{"formula": "beta-Ga2O3", "sg": "No. 12", "case": "W substitutional on Ga (W_Ga), charge +2, spin 1/2, on the Ga site with 6 O at a mean 2.00 Å, about Cs symmetry, nucleus: Ga with 4 O at 1.82 to 1.89 Å, 3.38 Å from the atom with the most spin, mean of 2 alike", "xc": "DD-PBE0 on HSE06 geometries", "remark": "the isotropic part lacks core polarization", "isotropic ⁶⁹Ga hyperfine coupling a [MHz]": 75.8, "axial ⁶⁹Ga hyperfine coupling b (A∥ = a + 2b) [MHz]": 3.51}
{"formula": "Ga1 N1", "case": "F-vacancy pair (F_N–V_Ga), charge +1, spin 1, about Cs symmetry, nucleus: Ga with 4 N at 1.88 to 1.99 Å, 3.29 Å from the atom with the most spin, mean of 2 alike", "xc": "r2SCAN on HSE06 geometries", "remark": "the ground state is unsure; the isotropic part lacks core polarization; in a test radical the isotropic part was over 25% off the all-electron value", "isotropic ⁶⁹Ga hyperfine coupling a [MHz]": -17.2, "axial ⁶⁹Ga hyperfine coupling b (A∥ = a + 2b) [MHz]": 0.36}
{"formula": "zinc-blende GaP", "sg": "F-43m", "case": "O on P's site, charge 0, spin 1/2, about C3v symmetry, nucleus: Ga with 3 P at 2.36 Å, with the most spin", "xc": "hybrid DFT (HSE06)", "remark": "the isotropic part lacks core polarization", "isotropic ⁶⁹Ga hyperfine coupling a [MHz]": 1662, "axial ⁶⁹Ga hyperfine coupling b (A∥ = a + 2b) [MHz]": 80.9}
{"formula": "As1 Ga1", "case": "H interstitial (H_i), charge 0, spin 1/2, about C3v symmetry, nucleus: Ga with 4 As at 2.44 to 2.46 Å, 5.86 Å from the atom with the most spin, mean of 3 alike", "xc": "r2SCAN on HSE06 geometries", "remark": "this charge is never the stable one; the isotropic part lacks core polarization; in a test radical the isotropic part was over 25% off the all-electron value", "isotropic ⁶⁹Ga hyperfine coupling a [MHz]": 101, "axial ⁶⁹Ga hyperfine coupling b (A∥ = a + 2b) [MHz]": 3.12}
{"formula": "rutile SnO2", "sg": "No. 136", "case": "Ga substitutional on Sn (Ga_Sn), charge +1, spin 1, about C2v symmetry, nucleus: Ga with 6 O at 1.90 to 2.21 Å, part of the defect, 2.21 Å from the atom with the most spin", "xc": "r2SCAN on HSE06 geometries", "remark": "the isotropic part lacks core polarization; in a test radical the isotropic part was over 25% off the all-electron value", "isotropic ⁶⁹Ga hyperfine coupling a [MHz]": -28.6, "axial ⁶⁹Ga hyperfine coupling b (A∥ = a + 2b) [MHz]": 0.56}
{"formula": "Si", "case": "B-Ga pair (B_Si–Ga_Si), charge -1, spin 1/2, about C3v symmetry, nucleus: Ga with 1 B at 2.32 Å and 3 Si at 2.42 to 2.43 Å, part of the defect, 2.32 Å from the atom with the most spin", "xc": "r2SCAN on HSE06 geometries", "remark": "probably depends on the cell's size; the isotropic part lacks core polarization; in a test radical the isotropic part was over 25% off the all-electron value", "isotropic ⁶⁹Ga hyperfine coupling a [MHz]": -19.2, "axial ⁶⁹Ga hyperfine coupling b (A∥ = a + 2b) [MHz]": 36.8}
{"formula": "monoclinic Ga1 In1 O4 Zn1", "sg": "No. 10", "case": "In vacancy (V_In), Ga and Zn ordered in rows, charge 0, spin 1/2, on the In site with 6 O at a mean 2.19 Å, about C1 symmetry, nucleus: Ga with 4 O at 1.80 to 1.97 Å, 2.31 Å from the atom with the most spin", "xc": "DD-PBE0 on HSE06 geometries", "remark": "the state is in doubt; the isotropic part lacks core polarization", "isotropic ⁶⁹Ga hyperfine coupling a [MHz]": -13.9, "axial ⁶⁹Ga hyperfine coupling b (A∥ = a + 2b) [MHz]": 0.70}